Formula  System  Theory  Remark  Internuclear distance r between the attacked aluminum and the leaving oxygen [angstrom]  Al(attacked)–N(molecule) distance [angstrom]  Distance between the N of the molecule and the transferred H [angstrom]  d(O_leaving–H_transferred) [angstrom]
amorphous Al2SiO5  reaction Al-O + NH3 → Al-NH2 + H-O of one molecule with one Al-O bond, at one 1.7 Å bond picked for a low transition state, with the attacked Al bonded to 4 O, and the leaving O to 2 Al at an angle of 126° to the bond, in the product  r2SCAN+rVV10  a learned potential made the glass; other bonds change too; the attacked bond doesn't fully break  1.90  1.97  2.55  0.97